{"formula": "α-Ga2O3(11-20) with a RhGa overlayer", "xc": "r2SCAN meta-GGA", "interface energy per unit area [J m⁻²]": 1.86}